First-principles data

compound	space group	system	theory	remark	result
Cl2 adsorbed on amorphous HfO2 with 6.7 F per nm²	-	coverage 0.84 per nm², intact	r2SCAN+rVV10	one small patch, and a learned potential made the glass; the surface is metastable, as it has a lower form	net charge of the adsorbed species by Bader partitioning -0.04 e; adsorbate-induced shift of the vacuum level -0.11 eV
gaseous InH3(PMe3)	-	name: trihydrido(trimethylphosphine)indium	binary-encounter-Bethe (BEB) theory on G0W0 levels//ωB97X-D3(BJ)	not checked against measurements	electron impact energy at maximum σ_ion 68 eV
quartz (SiO2)	P3221	pair made of K at an interstitial site and Zr on the Si site, global-minimum configuration found for each charge state	DD-r2SCAN	depends on the cell's size; not checked against measurements	trace of the relaxation volume tensor for q = +1, E_F at the VBM 50.5 Å3; relaxation volume ΔV_rel of the +1 charge state, Fermi energy at the conduction band edge 71.1 Å3; biaxial strain coefficient of the formation energy ((001) plane, tensile strain positive) in charge state +1, Fermi energy at the valence-band maximum -222 meV/%; strain sensitivity of the defect formation energy under [100] uniaxial tensile stress, signed minimum over orientations (q = +1, Fermi level at VBM) -138 meV/%; upper limit over orientations of the formation energy vs. tensile strain slope, uniaxial stress along [100], charge +1, Fermi energy at the valence band edge -10 meV/%
Ru(PhEt)(chd) adsorbed on Ru(10-15) precovered with 11.8 H per nm²	-	1.69 nm² cell, PhEt: ethylbenzene, chd: 1,3-cyclohexadiene	RPBE//rev-vdW-DF2	the same calculation in rev-vdW-DF2 missed its lab check on clean surfaces; an adsorbate's ring lies on the surface, and has nearly left its metal; a bond is so stretched that an adsorbate may be little more than its pieces; an adsorbed state may be short-lived	ΔΔE_ads vs. clean surface (positive = weaker binding) 2.09 eV